{"formula": "Tl4IrS4", "sg": "C2/m", "xc": "DFT (PBEsol)", "d_avg (Tl site to first-shell neighbours) [Å]": 3.300}
{"formula": "CdTl2Te2", "sg": "P21/m", "xc": "r2SCAN meta-GGA", "d_avg (Tl site to first-shell neighbours) [Å]": 3.553}
{"formula": "Ir2Tl5", "sg": "C2/c", "xc": "r2SCAN meta-GGA", "d_avg (Tl site to first-shell neighbours) [Å]": 3.266}